Simulation summary

c-boron nitride, oxygen-vacancy pair (ON–VB), charge -2, atom: B with 1 O at 1.52 Å and 3 N at 1.55 to 1.57 Å, 1.5 Å from the defect | r²SCAN | QTAIM atomic charge of B in the ground state: 2.24 e | defect-induced change in the Bader charge on boron: 0.05 e
Si2N2O (space group Cmc21), B on Si's site next to P on Si's site, charge 0, atom: B with 3 N at 1.48 to 1.49 Å, part of the defect | r²SCAN | QTAIM atomic charge of B in the ground state: 2.25 e
2H-aluminum nitride, boron-vacancy pair (BAl–VN), charge +3, atom: B with 3 N at 1.52 to 1.53 Å, part of the defect | r²SCAN | QTAIM atomic charge of B in the ground state: 2.16 e
Ti2AlC (titanium aluminum carbide) (space group No. 194), migration of the boron interstitial, highest saddle point along the three-dimensional migration path, B adjacent to 1 C and 2 Ti | r²SCAN | QTAIM atomic charge q(B): -0.46 e | volume of the B atom's Bader basin: 9.7 Å³